Calculated properties

| Crystal | Space group | Case | Method | Remark | Result |
|---|---|---|---|---|---|
| clean Si0.5Ge0.5(001)-(2×1) strained to Si (−2.0%) | - | reaction BH3(g) → BH2* + H* (dissociative adsorption; BH2 goes to the Si atom and H to the Ge atom) at the two atoms of one dimer (bare Si and bare Ge), in-plane supercell area 2.36 nm² | RPBE//r2SCAN+rVV10 | not checked against measurements; one random arrangement of the alloy | adsorption energy before reaction (negative if bound) -1.23 eV; reaction energy (from the separated reactants to the product) -1.20 eV |
| YCoAl2 | Cmcm | r2SCAN structure, axes a < c < b | PBEsol + Boltzmann transport with a constant mean free path | not checked against measurements | transverse orbital magnetoresistance Δρ/ρ (averaged over three axes, with field times mean free path at 100 T nm) 1.7 %; transverse orbital magnetoresistance Δρ/ρ (averaged over three axes, with field times mean free path at 1000 T nm) 38 %; longitudinal orbital magnetoresistance Δρ/ρ (averaged over three axes, with field times mean free path at 100 T nm) 0.58 %; longitudinal orbital magnetoresistance Δρ/ρ (averaged over three axes, with field times mean free path at 1000 T nm) 14 % |